Simulation summary

At the DFT-r2SCAN level, FeCoGe4 (space group I4/mcm) shows a real part of the dielectric function at 633 nm of 5.1 and an Im(ε) at 633 nm of 35. At the DFT-r2SCAN level, BaMgCuAs2 (space group I-4m2) shows a real part of the dielectric function at 633 nm of 6.9 and an Im(ε) at 633 nm of 5.1. At the DFT-r2SCAN level, TiCuAuZn (space group F-43m) shows a real part of the dielectric function at 633 nm of 1.1 and an Im(ε) at 633 nm of 14. According to DFT-r2SCAN, YRuSn2 (space group Cmcm) has a real part of the dielectric function at 633 nm of 6.0 and an Im(ε) at 633 nm of 17.